Computed values

We ran PBEsol on HSE06 bands + SOC on B$_4$N$_3$P (space group Pm) (remark: doubtful) and found that its electron mobility at 300 K (mean over directions) is 659.0 cm²/(V s).
We ran PBEsol on HSE06 bands + SOC on SrTe (space group P63/mmc) (+2.4% uniaxial strain along [11-20]) and found that its electron mobility at 300 K (mean over directions) is 49.76 cm²/(V s), its electron mobility at 300 K (along the stress) is 72.75 cm²/(V s), its electron mobility at 300 K (across the stress, on average) is 38.27 cm²/(V s), its hole mobility at 300 K (mean over directions) is 57.12 cm²/(V s), its hole mobility at 300 K (along the stress) is 53.76 cm²/(V s) and its hole mobility at 300 K (across the stress, on average) is 58.81 cm²/(V s).
We ran PBEsol on HSE06 bands + SOC on alpha-GaAgO$_2$ (10 GPa) and found that its electron mobility at 300 K (mean over directions) is 193.9 cm²/(V s), its electron mobility at 300 K (in the basal plane) is 142.6 cm²/(V s), its electron mobility at 300 K (along c) is 296.4 cm²/(V s), its hole mobility at 300 K (mean over directions) is 37.84 cm²/(V s), its hole mobility at 300 K (in the basal plane) is 38.30 cm²/(V s) and its hole mobility at 300 K (along c) is 36.92 cm²/(V s).
We ran PBEsol on HSE06 bands + SOC on Ga$_2$InP$_2$As (space group I$\bar{4}$m2) (1.5 GPa) and found that its electron mobility at 300 K (mean over directions) is 2966 cm²/(V s), its electron mobility at 300 K (in the basal plane) is 3104 cm²/(V s), its electron mobility at 300 K (along c) is 2691 cm²/(V s), its hole mobility at 300 K (mean over directions) is 366.2 cm²/(V s), its hole mobility at 300 K (in the basal plane) is 403.2 cm²/(V s) and its hole mobility at 300 K (along c) is 292.2 cm²/(V s).